First-principles data

Ag2MnOF4 in No. 63 | r2SCAN | largest spin moment on one atom 4.340 μB